Computed values

Compound, System, Theory, Remark, Result
"MFM capacitor at V = 0 (film: Pca21 Hf0.5Zr0.5O2 (001), both electrodes: TiN (111) with Ti termination)", "8 cation planes thick, ordered alloy, rock-salt TiN strained to fit the film, abrupt single-domain model, polarization counted from cubic fluorite, polarized from bottom to top, with one O vacancy between cation planes 3 and 4 from the bottom, on a site that is fourfold in the bulk, one per 79 Å², neutral cell", r2SCAN+rVV10, not checked against measurements; the film became distorted at an interface, d(vacancy–nearest Zr) after relaxation 2.09 Å; d(vacancy–nearest O) after relaxation 2.45 Å; d(vacancy–nearest Hf) after relaxation 2.24 Å
(001)-oriented polar orthorhombic Hf0.5Zr0.5O2 film (space group Pca2_1) between two short-circuited RhAl(110) electrodes, "8 cation planes thick, ordered alloy, CsCl-type RhAl strained to fit the film, abrupt single-domain model, polarization counted from cubic fluorite, polarized from bottom to top, with one O vacancy in the outermost layer at the bottom interface, one per 79 Å², neutral cell", r2SCAN+rVV10, not checked against measurements, d(vacancy–nearest Zr) after relaxation 2.04 Å; d(vacancy–nearest Rh) after relaxation 1.69 Å; d(vacancy–nearest O) after relaxation 2.41 Å; d(vacancy–nearest Al) after relaxation 1.71 Å